Computed values

CoNiAl2 in P4/mmm by GGA-PBE => density of states within about 0.4 eV of the Fermi level 0.515 states/eV per atom, spin polarisation near the Fermi level -0.06 %, largest spin moment on one atom 0.566 μB
ZrTiN2 in R-3m, (10-10) surface, 3.6 Å film by GGA-PBEsol (remark: doubtful: it includes the strain energy of another functional's geometry) => surface energy 3.00 J/m²